Computed values

At the DFT-HSE06 level, orthorhombic Ag3PSe4 (No. 31) (biaxial ε∥ = +1.6%, (100) plane) (remark: doubtful: this method may have relaxed the cell to another structure than the given one) shows a calculated bandgap of 1.3 eV.

At the vdW-DF level, monoclinic CuNa2NiO4 (No. 10) shows a calculated bandgap of 0.0 eV.

According to DFT-HSE06, TiWIr6 (P-6m2) has a calculated bandgap of 0.0 eV.

According to DFT-HSE06, hexagonal Au5Mo (No. 189) ((0001) biaxial strain, ε∥ = +2%, ε⊥ = 0) has a calculated bandgap of 0.0 eV.

At the DFT-HSE06 level, tetragonal AlGaCu2S4 (No. 82) shows a calculated bandgap of 2.6 eV.

According to PBEsol+DMFT, tetragonal Mn2VSi (No. 123) (biaxial ε∥ = +3%, (001) plane) has a calculated bandgap of 0.0 eV.

According to DFT-r2SCAN, AgGaSe2 (P42/m) has a calculated bandgap of 2.5 eV. Experiment gives AgGaSe2 (chalcopyrite, I-42d) a band gap of 1.8 eV (298 K, direct).

According to SCAN, orthorhombic In6AsSb5 (No. 25) (lattice parameters set to Ga6AsSb5 values) has a calculated bandgap of 0.4 eV.

At the DFT-HSE06 level, monoclinic Hg4Cd2S3Se3 (No. 8) (biaxial ε∥ = -0.8%, (100) plane) shows a calculated bandgap of 0.6 eV.

According to DFT-HSE06, trigonal diiron silicide (No. 164) (-1.6% uniaxial deformation along [0001]) has a calculated bandgap of 0.0 eV.

At the TM level, monoclinic VTaSi6C8 (No. 6) shows a calculated bandgap of 0.0 eV.

According to B3PW91, chalcopyrite cadmium tin phosphide (biaxial ε∥ = +1%, (100) plane) has a calculated bandgap of 1.4 eV. Experimentally, unstrained CdSnP2 (I-42d) has a band gap of 1.2 eV.